the O interstitial near the SiO₂/4H-SiC(112̄0) interface (1.4 Å into the 4H-SiC from interface 1, bonded to 2 Si at charge +2, bonded to 3 Si at charge -2) was studied in r²SCAN (remark: one site in one model; includes a wider rearrangement of the stack; its rebonding leaves an atom further out short of a bond; the defect moves or rebonds away from this site; the same calculation in HSE06 missed its lab check), where its effective correlation energy U for defect charge q = +1 equals 0.98 eV and its effective correlation energy U for defect charge q = 0 equals 2.56 eV.
O_i near the SiO₂/GaN(11̄00) interface (in SiO₂ (amorphous), d = 0.7 Å from interface 1, bonded neighbours 2 Ga + 1 Si and 1 Ga + 1 Si in charge states +2 and -2, respectively) was studied in r²SCAN (remark: one site in one model; the same calculation in HSE06 missed its lab check), where its effective correlation energy U for defect charge q = -1 equals 0.30 eV.